Al4Zn3PdCa2 [P-4m2] by DFT-r2SCAN -> bare intraband plasma frequency ħω_p 5.82 eV, smallest principal Drude plasma energy ħω_p 5.28 eV, energy of the lowest plasmon mode 13.15 eV, localized surface plasmon resonance quality factor −ε1/ε2 at 633 nm 0.34, solar absorptance αs (opaque) 33 %, daylight transmittance of a 10 nm film 28 %
V3Mn4Ge [Pmmm] by DFT-r2SCAN -> bare intraband plasma frequency ħω_p 3.34 eV, smallest principal Drude plasma energy ħω_p 2.75 eV, energy of the lowest plasmon mode 16.97 eV, solar absorptance αs (opaque) 47 %, daylight transmittance of a 10 nm film 21 %, hyperbolic spectral bandwidth Δ(ħω) 0.00 eV
Cu4Hf3Si6 [I4/mmm] by DFT-r2SCAN -> bare intraband plasma frequency ħω_p 3.76 eV, smallest principal Drude plasma energy ħω_p 2.47 eV, energy of the lowest plasmon mode 18.65 eV, localized surface plasmon resonance quality factor −ε1/ε2 at 633 nm 0.00, solar absorptance αs (opaque) 43 %, daylight transmittance of a 10 nm film 21 %
Pd5Zr [Cmmm] by DFT-r2SCAN -> bare intraband plasma frequency ħω_p 4.16 eV, smallest principal Drude plasma energy ħω_p 3.72 eV, energy of the lowest plasmon mode 8.88 eV, solar absorptance αs (opaque) 42 %, daylight transmittance of a 10 nm film 14 %, hyperbolic spectral bandwidth Δ(ħω) 0.00 eV
CuNi2Cr [P4/mmm] by DFT-r2SCAN -> bare intraband plasma frequency ħω_p 3.19 eV, smallest principal Drude plasma energy ħω_p 2.86 eV, energy of the lowest plasmon mode 11.98 eV, localized surface plasmon resonance quality factor −ε1/ε2 at 633 nm 0.42, solar absorptance αs (opaque) 32 %, daylight transmittance of a 10 nm film 16 %
Sn2CuY [P4/nmm] by DFT-r2SCAN -> bare intraband plasma frequency ħω_p 4.94 eV, smallest principal Drude plasma energy ħω_p 2.98 eV, energy of the lowest plasmon mode 14.08 eV, localized surface plasmon resonance quality factor −ε1/ε2 at 633 nm 0.82, solar absorptance αs (opaque) 34 %, daylight transmittance of a 10 nm film 40 %
Sr2GaSn2 [C2/m] by DFT-r2SCAN -> bare intraband plasma frequency ħω_p 1.68 eV, smallest principal Drude plasma energy ħω_p 1.37 eV, energy of the lowest plasmon mode 11.74 eV, solar absorptance αs (opaque) 50 %, daylight transmittance of a 10 nm film 21 %, hyperbolic spectral bandwidth Δ(ħω) 0.00 eV
SnRh4Mg3 [R-3m] by DFT-r2SCAN -> bare intraband plasma frequency ħω_p 5.45 eV, smallest principal Drude plasma energy ħω_p 5.40 eV, energy of the lowest plasmon mode 16.42 eV, localized surface plasmon resonance quality factor −ε1/ε2 at 633 nm 0.24, solar absorptance αs (opaque) 40 %, daylight transmittance of a 10 nm film 29 %